r2SCAN+rVV10 gives Si3PH9 in #14 a Si–H nearest-neighbor distance of 1.48 Å and a Si–P nearest-neighbor distance of 2.25 Å. DFT-r2SCAN predicts that RhIr2Cu in C2/m has an Ir–Cu nearest-neighbor distance of 2.65 Å and a Rh–Ir nearest-neighbor distance of 2.66 Å. r2SCAN+U+rVV10 shifted to the HSE06 gap gives TlMo2O2Cl7 in #59 a n(0) of 2.09, an electronic contribution to the dielectric constant of 4.37, an index of refraction at 589 nm of 2.20, a double refraction at long wavelengths of 0.096, a 589 nm birefringence of 0.120 and a lowest photon energy with direct absorption coefficient α_dir ≥ 1 μm⁻¹ of 2.81 eV. r2SCAN shifted to the HSE06 gap gives YAuOSe in #129 a refractive index perpendicular to the c axis at 589 nm of 3.24 and a RI at 589 nm (along c) of 3.56. DFT-r2SCAN predicts that Ca2ZnAl in #123 has a spectral reflectance R(λ) at 450 nm of 59 %, a spectral reflectance R(λ) at 550 nm of 57 %, a spectral reflectance R(λ) at 633 nm of 44 % and a spectral reflectance R(λ) at 650 nm of 45 %. DFT-r2SCAN gives NiPd2As2 in Ibam a width of the hyperbolic region of 0.00 eV and a ⟨ε2^inter⟩ (800–2500 nm) of 38. r2SCAN+rVV10 predicts that Fr2Cd2S3 in #12 has an electron effective mass along a direction 11° from [100] of 0.22 m_e, an electron mass parallel to the b-axis of 0.23 m_e and an electron effective mass at 11° from c* of 0.31 m_e. r2SCAN+U predicts that AcPaMo2O8 in #82 has an energy above hull (E_hull) of 167 meV atom⁻¹, a theoretical density of 8.02 g/cm3 and a DFT+SOC formation energy of -2.886 eV per atom.